First-principles data

the gas-phase dissociative ionization e⁻ + C2F5CN → CF2CF2CN + F⁺ + 2 e⁻, parent molecule: pentafluoropropionitrile by ωB97M-V//ωB97X-D3(BJ) -> thermochemical threshold energy at 0 K 22.78 eV
gas-phase dissociative ionization e⁻ + SiBr(OMe) → SiBr + OCH3⁺ (rearranged) + 2 e⁻ by CCSD(T)//ωB97X-D3(BJ) (remark: not checked against measurements) -> thermochemical threshold energy at 0 K 11.92 eV
the gas-phase dissociative electron attachment e⁻ + SiH(OMe)3 → SiH(OMe)2 + OCH3⁻ by PBE0-D3(BJ)//ωB97X-D3(BJ) (remark: not checked against measurements) -> thermochemical threshold energy at 0 K 3.52 eV
the gas-phase dissociative electron attachment e⁻ + ZrF3(NH2) → ZrF2(NH2)⁻ + F by B2GP-PLYP-D3(BJ)//ωB97X-D3(BJ) (remark: not checked against measurements) -> thermochemical threshold energy at 0 K 6.02 eV
pyridine-loss channel leading to Ru(CO)3⁻ in gas-phase DEA to Ru(CO)3·py, py: pyridine by ωB97M-V//ωB97X-D3(BJ) (remark: not checked against measurements) -> thermochemical threshold energy at 0 K -0.05 eV
gas-phase ion-pair formation e⁻ + Ru(allyl)Br(CO)3 → Ru(allyl)Br(CO)2⁻ + CO⁺ + e⁻ by r2SCAN-D4//ωB97X-D3(BJ) (remark: not checked against measurements) -> thermochemical threshold energy at 0 K 13.33 eV
the gas-phase dissociative ionization e⁻ + ReO(OMe) → ReO⁺ + OCH3 + 2 e⁻ by r2SCAN-D4//ωB97X-D3(BJ) (remark: not checked against measurements; a ground state's spin is unsure) -> thermochemical threshold energy at 0 K 13.00 eV
the gas-phase dissociative ionization e⁻ + SbO2F → SbO2 + F⁺ + 2 e⁻ by r2SCAN-D4//ωB97X-D3(BJ) (remark: not checked against measurements) -> thermochemical threshold energy at 0 K 21.19 eV